Calculated properties

Task: estimate the GFN1-xTB (tight binding) result for CoNi4Si10 (space group R-3m) (+2% uniaxial strain along [0001]).
Answer: E_strain 0.983 meV/atom and uniaxial normal stress (compression negative) 0.689 GPa

Q: What does r2SCAN+D3(BJ) give for cristobalite-like BPO₄ (+2.25% biaxial strain in the (001) plane)?
A: The E_strain is 1.727 meV/atom and the average of the two in-plane principal stresses (tension taken as positive) is 1.997 GPa.

Task: estimate the SevenNet-l3i5 (machine-learned potential) result for monoclinic HfCs₂S₃ (space group P2₁/m) (-0.75% uniaxial strain along [001]).
Answer: E_strain 0.184 meV/atom and uniaxial normal stress (compression negative) -0.258 GPa

Task: estimate the PET-MAD-S 1.6 (machine-learned potential) result for trigonal AlGa₃N₃P (space group P3m1) (+1.5% biaxial strain in the (0001) plane, other dimensions held).
Answer: E_strain 5.727 meV/atom and average of the two in-plane principal stresses (tension taken as positive) 4.511 GPa

Task: estimate the MACE-MPA-0 (machine-learned potential) result for FeCoB2 (space group Pmc21) (+1.6% uniaxial strain along [001]).
Answer: E_strain 1.595 meV/atom and uniaxial normal stress (compression negative) 4.073 GPa

Task: estimate the SevenNet-l3i5+D3(BJ) (machine-learned potential) result for rhombohedral RuLaSrBaO₆ (space group R3) (-4.5% biaxial strain in the (0001) plane).
Answer: E_strain 20.39 meV/atom and average of the two in-plane principal stresses (tension taken as positive) -4.611 GPa

Task: estimate the PET-OMat-S (machine-learned potential) result for V₂Ta Laves phase (space group Fd3̄m) (-1.6% uniaxial strain along [111]).
Answer: E_strain 1.236 meV/atom and uniaxial normal stress (compression negative) -1.704 GPa

Q: What does SevenNet-l3i5 (machine-learned potential) give for orthorhombic CuScOTe (space group Pmm2) (+3% biaxial strain in the (001) plane, other dimensions held)?
A: The E_strain is 21.47 meV/atom and the average of the two in-plane principal stresses (tension taken as positive) is 5.710 GPa.

Task: estimate the SevenNet-l3i5 (machine-learned potential) result for CdPO3 (space group R3) (-1.2% uniaxial strain along [0001]).
Answer: E_strain 0.217 meV/atom and uniaxial normal stress (compression negative) -0.329 GPa

Task: estimate the RPBE+SOC result for CuAu-ordered GaSb₀.₅As₀.₅ (+1% biaxial strain in the (001) plane, other dimensions held).
Answer: E_strain 1.803 meV/atom and average of the two in-plane principal stresses (tension taken as positive) 1.021 GPa

Task: estimate the PBE result for ilmenite-type ZnGeO₃ (+1% biaxial strain in the (10-10) plane).
Answer: E_strain 1.361 meV/atom and average of the two in-plane principal stresses (tension taken as positive) 2.183 GPa

Task: estimate the LDA result for trigonal ordered In₀.₅Ga₀.₅Sb (space group P3m1) (-3% biaxial strain in the (10-10) plane, other dimensions held).
Answer: E_strain 22.54 meV/atom and average of the two in-plane principal stresses (tension taken as positive) -4.190 GPa